{"formula": "Cl adsorbed on clean Pd(110), coverage 18.7 nm⁻²", "case": "cell area 0.86 nm²", "xc": "r²SCAN+rVV10", "remark": "a rebuilt layer, which a real surface needn't reach; from a provisional projection; its electronic state is in doubt; r2SCAN+rVV10's magnetism here may be an artefact", "mean ICOHP of the intact back bonds to Pd before the modification (surface Pd bonded to 1 Cl of the added atoms) [eV]": -0.83, "mean ICOHP of the intact back bonds to Pd after the modification (surface Pd bonded to 1 Cl of the added atoms) [eV]": -0.98}